When FeSi(100) [P2₁3] with a NaI(100) [Fm-3m] overlayer is calculated with r2SCAN+rVV10, the work of separation is 0.862 J m⁻², the minimum distance across the interface d_min is 2.67 Å and the dipole-induced potential shift at the interface is -0.892 eV. When I-4 BAsO4(100) on I4/mmm Ca4Sb2O(001) is calculated with r2SCAN+rVV10, the work of separation is 0.713 J m⁻², the minimum distance across the interface d_min is 2.06 Å and the dipole-induced potential shift at the interface is 0.576 eV. We ran r2SCAN+rVV10 with HSE06 band edges on the ZnTe(110) [F-43m]/LaYO₃(001) [Pnma] interface and found that its conduction band discontinuity ΔEc (positive if higher in ZnTe) is -2.34 eV. When P63/mmc Ru(10-10) on Pnma MoO3(100) is calculated with r2SCAN+rVV10 (remark: this method failed a lab check: work of separation), the work of separation is 1.33 J m⁻².